Formula; Symmetry; Case; Theory; Result
orthorhombic NbRhPt3 (001) surface; Cmcm; 3.9 Å film; DFT-r2SCAN; "average nearest-neighbor distance 2.582 Å; geometric slab thickness excluding atomic radii 2.007 Å; closest atom–atom distance 2.512 Å"
Ag5Sn; -; (010)-cut slab, about 9 Å thick ({110} on the underlying cubic axes), with Cu for the outermost Ag; DFT-PBEsol; "average nearest-neighbor distance 2.587 Å; vertical distance between the top and bottom atoms 6.396 Å; substituent–host nearest-neighbor distance in the film 2.555 Å"
double perovskite MgLa2PtO6 (010) surface; -; 8.5 Å film; DFT-HSE06; "average nearest-neighbor distance 2.052 Å; geometric slab thickness excluding atomic radii 7.582 Å; closest atom–atom distance 1.913 Å"
Ta4Mo; -; (100)-cut slab, about 11 Å thick ({210} on the underlying cubic axes), with Zr for the outermost Ta; DFT-PBEsol; "average nearest-neighbor distance 2.737 Å; vertical distance between the top and bottom atoms 10.20 Å; substituent–host nearest-neighbor distance in the film 2.817 Å"
tetragonal Rb2CuAuCl6 (100) surface; I4/mmm; 3.5 Å film; DFT-HSE06; "average nearest-neighbor distance 2.461 Å; geometric slab thickness excluding atomic radii 3.224 Å; closest atom–atom distance 2.098 Å"
Hf2IrSi2; -; (100)-cut slab, about 8 Å thick (on the ordered crystal's own axes), with Co for the outermost Ir; DFT-PBEsol; "average nearest-neighbor distance 2.477 Å; vertical distance between the top and bottom atoms 5.907 Å; substituent–host nearest-neighbor distance in the film 2.210 Å"
tetragonal TiMo2Ga2 (100) surface; P4/mbm; 16.7 Å film; DFT-r2SCAN; "average nearest-neighbor distance 2.524 Å; geometric slab thickness excluding atomic radii 15.46 Å; closest atom–atom distance 2.430 Å"
monoclinic Hf2Ni2Zn3 (100) surface; C2/m; 4.1 Å film; DFT-r2SCAN; "average nearest-neighbor distance 2.383 Å; geometric slab thickness excluding atomic radii 2.502 Å; closest atom–atom distance 2.301 Å"